First-principles data

Calculations on the reaction TiF4* + Si* → TiF3* + SiF* on Si-terminated C54-TiSi2(111) with harmonic transition-state theory on optB88-vdW//rev-vdW-DF2 (remark: the same calculation in rev-vdW-DF2 missed its lab check on barriers; the surface itself rearranges; the saddle is only one stage's, and another may be higher; DFT didn't follow the whole path) yield a log₁₀(k1/s⁻¹), forward step, per site with θ = 1 for each adsorbed reactant, T = 200 °C of 7.8, a log₁₀(k1/s⁻¹), forward step, per site with θ = 1 for each adsorbed reactant, T = 300 °C of 8.6 and a log₁₀(k1/s⁻¹), forward step, per site with θ = 1 for each adsorbed reactant, T = 400 °C of 9.1.

With harmonic transition-state theory on RPBE//rev-vdW-DF2, we obtain for SiI3CH3* → SiI2CH3* + I* on Cu(111) (remark: the reactant is unbound in this method, so this means little) a log₁₀ of the forward rate constant kf (s⁻¹) at 200 °C of 11.5, a log₁₀ of the forward rate constant kf (s⁻¹) at 300 °C of 11.8 and a log₁₀ of the forward rate constant kf (s⁻¹) at 400 °C of 12.0.

With harmonic transition-state theory on r2SCAN+rVV10//rev-vdW-DF2, we obtain for the elementary step CHNCC* → CCNC* + H* at the Al/Co-terminated (110) surface of CoAl (remark: the same calculation in rev-vdW-DF2 missed its lab check on barriers; the energy of spin polarization is rev-vdW-DF2's; the program warned about an electronic state; the slab's lower magnetic state isn't used) a log₁₀ of the forward rate constant kf (s⁻¹) at 200 °C of 9.1, a log₁₀ of the forward rate constant kf (s⁻¹) at 300 °C of 10.0, a log₁₀ of the forward rate constant kf (s⁻¹) at 400 °C of 10.6 and a base-10 logarithm of the per-site reverse rate constant in s⁻¹ at 300 °C and unit coverages of 5.6.

Calculations on amidinate ligand loss Al(Me-amd)(CH3)2* → Al(CH3)2* + Me-amd* on mixed Al/Ni-terminated NiAl(110) (Me-amd: N,N'-dimethylacetamidinate) with rev-vdW-DF2 (remark: this method puts whole depositions too far uphill) yield a ΔE of reaction with adsorbates at infinite separation of 0.18 eV.

With ωB97M-V//ωB97X-D3(BJ), we obtain for CuF⁺ formation from gaseous CuFCl⁺ by neutral loss of Cl (remark: not checked against measurements; a ground state's spin is unsure) a dissociation energy at 0 K of 1.61 eV.

Calculations on gaseous BF3(OMe2) (name: (dimethyl ether)trifluoroboron) with ωB97M-V without VV10//ωB97X-D3(BJ) (remark: not checked against measurements) yield an isotropic static electronic polarizability of 7.08 Å3.

Calculations on an interstitial hydrogen atom in A-type La2O3 (charge +1, Cs symmetry, local vibrational mode: the 3rd highest of 3, a bend or wag of H across its bond to O) with RPBE at r2SCAN's lattice (remark: its lab check passed, but had no case like this; the structure may be metastable in r2SCAN; may lie within the host's longitudinal optical band) yield a harmonic vibrational frequency of 577 cm^-1.

With optB88-vdW//r2SCAN+rVV10, we obtain for MoO2Br2 adsorbed on Si(100)-(2×1):H with one H per dimer atom (1.18 nm² supercell) (remark: not checked against measurements) an adsorption energy of the intact molecule, negative when bound of -0.56 eV.